Calculated properties

Formula & System & Theory & Remark & Result \\
\hline
surface reaction CH3CCH_ads → CH3CC_ads + H_ads on RuAl(110), Al/Ru termination & - & rev-vdW-DF2 & this method missed its lab check & activation barrier from the adsorbed reactant 1.06 eV; energy of the transition state relative to the gas-phase reactant -1.98 eV \\
CH2CH* → CH2C* + H* step on the (001) face of Al/Cu-terminated η2-CuAl, indexed with b < c < a & - & r2SCAN+rVV10//rev-vdW-DF2 & the same calculation in rev-vdW-DF2 missed its lab check & activation barrier from the adsorbed reactant 1.36 eV \\
the reaction Al(Me-amd)(CH3)2* → Al(CH3)2* + Me-amd* on Al-terminated NiAl(100) & Me-amd: N,N'-dimethylacetamidinate & rev-vdW-DF2 & this method missed its lab check; the barrier may be far too high, as the path may not begin at the reactant's lowest pose & activation barrier from the adsorbed reactant 0.74 eV; energy of the transition state relative to the gas-phase reactant -2.33 eV \\
reaction SiH3Cl* → SiH2Cl* + H* on Si-terminated C54-TiSi2(111) precovered with 3.9 (Cp) per nm² & slab cell with a surface area of 1.82 nm² & r2SCAN+rVV10//rev-vdW-DF2 & the same calculation in rev-vdW-DF2 missed its lab check on clean surfaces' barriers; the layer has a lower arrangement that the search missed; the barrier may be too high, as the path starts above the reactants' lowest state; the path may rise further; only an estimate, as no saddle converged & activation barrier from the adsorbed reactant 1.12 eV; energy of the transition state relative to the gas-phase reactant 0.70 eV \\